Calculated properties

Formula; Space group; System; Method; Work function [eV]
PtAs2; Pa-3; (111) surface, ending in 3 As over As; DFT-r2SCAN; 4.91
γ-Nb₄N₃(001); -; Nb-terminated, with 2 N beneath; DFT-r2SCAN; 2.90
Zr2Ni2InSb; I-42d; (001) surface, ending in Zr2InSb over 2 Ni; DFT-r2SCAN; 3.81
LaPdTl; P-62m; (10-10) surface, ending in LaPdTl over Tl; DFT-r2SCAN; 3.40
tetragonal Nb₅Mn₃(100); P4/mmm; terminated by half a plane of Nb₂Mn₂, with Nb₃Mn beneath; DFT-r2SCAN; 3.49
orthorhombic Ir₃Si₄(100); Pnma; Si-terminated, with Si and 2 Ir beneath; DFT-r2SCAN; 4.47
monoclinic La₈CoRuRh₂(10-1); P2/m; terminated by 2 La, with 2 La and CoRuRh₂ beneath; DFT-r2SCAN; 2.60
HfTaN; P4/nmm; (001) surface, ending in N over Hf; DFT-r2SCAN; 2.96
cubic TiFeRhGa(100); F-43m; FeRh-terminated, with TiGa beneath; DFT-r2SCAN; 4.32
tetragonal Sc₂FeRh₅B₂(100); P4/mbm; terminated by half a plane of Sc, with Rh beneath; DFT-r2SCAN; 3.93
cubic ZrCu₂Zn(111); Fm-3m; Cu-terminated, with Zn beneath; DFT-r2SCAN; 3.75
hexagonal Ti₄SiN₃(10-10); P6₃/mmc; terminated by Si (out of Ti₂SiN₂), with 2 Ti (out of Ti₄N₂), 2 N (out of Ti₂SiN₂), Ti₂Si (out of Ti₂SiN₂), Ti₂N₂ (out of Ti₄N₂), Ti₂N₂ (out of Ti₂SiN₂) and Ti₂SiN₂ beneath; DFT-r2SCAN; 3.22
hexagonal PrCuCd(10-10); P-62m; Pr-terminated, with Cu beneath; DFT-r2SCAN; 2.94
tetragonal Ba₅Si₃(112); P4/ncc; Ba-terminated, with Ba and Ba beneath; DFT-r2SCAN; 1.94
rhombohedral Y₆RuO₁₂(0001); R-3; terminated by 3 O, with 3 O and 3 Y beneath; DFT-r2SCAN; 5.61
rhombohedral ScRh₃Si₇(0001); R-3c; Sc-terminated, with 3 Si beneath; DFT-r2SCAN; 4.04